DFT results

the gas-phase reaction MoOCl4 + SiF(OH)(OSiH3)2 → Mo(OSiF(OSiH3)2)(OH)Cl4, second reactant: a molecular model of a silanol beside a fluoride; surface modeled: silica; transition-state theory with Eckart tunneling on r²SCAN-D4//ωB97X-D3(BJ) (ωB97X-V for some structures) (remark: not checked against measurements); common logarithm of the high-pressure limiting rate coefficient in cm³ molecule⁻¹ s⁻¹ at 100 °C: -26.5; common logarithm of the high-pressure limiting rate coefficient in cm³ molecule⁻¹ s⁻¹ at 200 °C: -24.5; common logarithm of the high-pressure limiting rate coefficient in cm³ molecule⁻¹ s⁻¹ at 300 °C: -23.2; common logarithm of the high-pressure limiting rate coefficient in cm³ molecule⁻¹ s⁻¹ at 400 °C: -22.2
hydrogen interstitial defect in a-In-Zn-O, In/Zn = 5/1, model 4 (174 atoms/cell), Fermi level at E_C, reservoir ½H2; HSE (remark: a learned potential made the glass; not checked against measurements); minimum formation energy among the sites for charge +1: -1.68 eV; formation energy of the charge -1 defect at its most stable site, with only hydrides counted in the -1 state: 1.12 eV
hydroxyl-terminated α-Al2O3(0001) at a bridging OH coverage of 15.3 nm⁻², C atom (bonded to 3 H and B; one of 3 alike) of intact adsorbed BMe3, coverage = 0.73/nm2; PBEsol ΔSCF on r²SCAN+rVV10 geometries (remark: not checked against measurements); core-level C 1s binding-energy shift (relative to C bonded to 3 H and B in gaseous BMe3): -1.98 eV
amorphous SiO2 with 4.1 OH/nm², reaction O-H* + HfCp(NMe2)3 → O-Hf(C5H5)(NMe2)2* + HNMe2 (HfCp(NMe2)3 = (cyclopentadienyl)tris(dimethylamido)hafnium) at a full inhibitor layer of trimethoxy(phenyl)silane (bound by SiPh(OMe)3 + H* → SiC8H11O2* + CH4O; 2.1 per nm²), less one molecule per cell,, 1.45 nm² surface unit cell, gas-phase pressure of 10 Pa; transition-state theory on r²SCAN+rVV10 (remark: not checked against measurements; one patch of a glass that a learned potential made; the reference layer relaxed to a lower form; the slab has a lower form; with estimated vibrations); Arrhenius activation energy for reaction from the adsorbed state (250 °C): 0.19 eV; log10 of the first-order pre-exponential factor for reaction of the adsorbed species in s⁻¹ at 250 °C: 12.0; log k (base 10, k in s⁻¹) for the surface reaction from the adsorbed state at 250 °C: 10.2; log10 k_r (reverse reaction, k_r in s⁻¹) at 250 °C: 7.5; log10 of the reaction probability per surface collision at 250 °C: -0.1
H diffusing outward at the Ir(111) surface, the most weakly bound atom of an adsorbed layer of 15.5 H atoms/nm² (9 per cell), with the others left on the surface, from its most stable site 2.15 to 4.3 Å deep to that up to 2.15 Å deep, no tunneling; BEEF-vdW + harmonic transition-state theory on rescaled rev-vdW-DF2 geometries and vibrations (remark: not checked against measurements); log₁₀(k/s⁻¹) at 200 °C: 8.6; log₁₀(k/s⁻¹) at 300 °C: 9.2; log₁₀(k/s⁻¹) at 400 °C: 9.7
gas-phase ion-pair formation e⁻ + ZnEt(iPr) → ZnEt⁻ + iPr⁺ + e⁻; B2GP-PLYP-D3(BJ)//ωB97X-D3(BJ) (remark: not checked against measurements); thermochemical threshold at 0 K: 9.15 eV
bare monoclinic-phase HfO2 (001) substrate, surface Hf atom (bonded to 6 O, and to Cl of the adsorbate; 1.2 Å below the adsorbate-free surface's top heavy atom; one of 2 alike) beside reacted BCl3 (split into BCl2 (on Hf and O) and Cl (on Hf)), coverage = 0.95/nm2; HSE06 ΔSCF on r²SCAN+rVV10 geometries (remark: its lab check passed, but had no case like this; the surface is metastable, as it has a lower form; other products may be lower; less sure for a transition metal in a compound); hafnium 4f7/2 core-electron binding energy shift (ΔCEBE) from the same level in the substrate: 0.09 eV
appearance of Cl⁺ from gaseous AsHCl2 under electron impact (co-products: AsHCl + 2 e⁻); r²SCAN-D4//ωB97X-D3(BJ) (remark: not checked against measurements); thermochemical threshold at 0 K: 16.19 eV